DFT results

hydroxylated α-cristobalite SiO2(101) (single silanols, 4.9 OH/nm²), N atom (in C7H12HfNS; bonded to 2 C and Hf) of the adsorbed product of the step O-Hf(C5H5)(NMe2)2* + H2S → O-Hf(C5H5)(NMe2)(SH)* + HNMe2 (earlier: HfCp(NMe2)3 binds at O-H and loses NMe2 as HNMe2), surface concentration Γ = 0.61 nm⁻² by r²SCAN+rVV10 (remark: the product may have lower forms) => shortest N–C bond length 1.45 angstrom, longest N–C bond length 1.46 angstrom, interatomic distance between bonded N and Hf atoms 2.02 angstrom, z coordinate relative to the highest non-hydrogen atom of the slab without adsorbate 1.9 angstrom
bare amorphous InGaZnO4, N atom (bonded to 2 C and Ti, and to Ga of the surface) of intact adsorbed Ti(NMe2)4, coverage 0.86 per nm² by r²SCAN+rVV10 (remark: one small patch, and a learned potential made the glass; at best metastable, as a reacted form is lower) => shortest N–C bond length 1.46 angstrom, longest N–C bond length 1.47 angstrom, interatomic distance between bonded N and Ti atoms 2.20 angstrom, interatomic distance of the N-Ga bond (adsorbate to substrate) 1.97 angstrom, z coordinate relative to the highest non-hydrogen atom of the slab without adsorbate -0.2 angstrom
bare Ru(0001) surface, N atom (bonded to 2 C and Ti, and to Ru of the surface; one of 3 alike) of intact adsorbed Ti(NMe2)4, surface concentration Γ = 0.99 nm⁻² by r²SCAN+rVV10 => shortest N–C bond length 1.46 angstrom, longest N–C bond length 1.47 angstrom, interatomic distance between bonded N and Ti atoms 2.04 angstrom, interatomic distance of the N-Ru bond (adsorbate to substrate) 2.17 angstrom, z coordinate relative to the highest non-hydrogen atom of the slab without adsorbate 2.3 angstrom
hydroxylated monoclinic HfO2(-111), with 2.3 terminal OH and 2.3 bridging OH per nm², N atom (in C12H30HfN3; bonded to 2 C and Hf, and to Hf of the surface; one of 2 alike) of the adsorbed product of the step O-H* + Hf(NEt2)4 → O-Hf(NEt2)3* + HNEt2, coverage 0.76 per nm² by r²SCAN+rVV10 (remark: the product may have lower forms) => shortest N–C bond length 1.48 angstrom, longest N–C bond length 1.49 angstrom, interatomic distance between bonded N and Hf atoms 2.21 angstrom, interatomic distance of the N-Hf bond (adsorbate to substrate) 2.41 angstrom, z coordinate relative to the highest non-hydrogen atom of the slab without adsorbate 0.7 angstrom